Computed values

SrEu2C18 [P4/mmm]
functional: PBE+U
magnetization M: 0.67 μ_B/atom

Cs₆MnO₄ (cesium manganese oxide) [P6₃mc, No. 186]
functional: PBE+U
magnetization M: 0.00 μ_B/atom

intermetallic MoFePtNi [P4mm, No. 99]
functional: LAK
magnetization M: 1.00 μ_B/atom

ReSeTe [P6̄m2, No. 187]
functional: r2SCAN+rVV10
magnetization M: 0.25 μ_B/atom

Fe₅CoSe₆ (iron cobalt selenide) [P3̄m1, No. 164]
functional: PBE
magnetization M: 1.06 μ_B/atom

intermetallic Fe₂Co₂PtNi₃ [P4mm, No. 99], -3% axial strain in the [001] direction
functional: PBE
magnetization M: 1.40 μ_B/atom

MnRu3 [Cmmm], on the lattice of MnFe3
functional: PBE
magnetization M: 0.38 μ_B/atom

ZnMn₂O₄ (zinc manganese oxide) [Imma, No. 74]
functional: MS2
magnetization M: 0.29 μ_B/atom